First-principles data

| Formula | Space group | Case | Theory | Remark | Result |
|---|---|---|---|---|---|
| amorphous indium gallium zinc oxide with an atomic ratio of In:Ga:Zn = 2:3:1 | - | Ga atom (bonded to 5 O at 1.84 to 2.10 Å), quenched sample no. 2, free of defects | r²SCAN | such values missed their lab check; a learned potential made the glass | NQCC C_Q for Ga-71 -22.7 MHz; electric-field-gradient (EFG) asymmetry η 0.61 |
| hexagonal molybdenum phosphide (MoP) | P6̄m2, No. 187 | free-standing (0001) slab, 2.39 nm thick,, 15 atomic layers, symmetric Mo termination | PBEsol on rescaled r2SCAN geometries | - | electronic density of states at the Fermi energy, N(EF) 0.536 states/(eV atom) |
| intermediate of the gas-phase ligand exchange Al(CH3CH(CH3)O)(CH3)2 + Zn(C2H5)2 → Al(C2H5)(CH3)2 + Zn(CH3CH(CH3)O)(C2H5) | - | singlet spin state, old bonds retained alongside the new | PBE0-D3(BJ)//ωB97X-D3(BJ) | not checked against measurements | H − H(separated reactants) at 298 K -88.4 kJ mol⁻¹ |
| Si₃Ge (P-4m2) with a substitutional N concentration of 7.5×10²⁰/cm³ (2.08% of Si lattice sites) | - | ordered alloy, periodic array of neutral dopants, site beside 4 Si, at the undoped r2SCAN lattice, site symmetry m, no spin-orbit coupling | HSE06 on r2SCAN geometries | not checked against measurements | conduction band velocity renormalization v/v_undoped at the nominal Fermi level for one electron per dopant (corrected for Brillouin-zone folding) 0.74; retained spectral weight (unfolded conduction band, at the level for 1 electron/dopant) 65 %; N contribution to the conduction band at the energy reached by filling it with one electron per dopant 3.1 %; replaced-atom character of the undoped conduction band at the energy corresponding to a filling of one electron per dopant 1.5 % |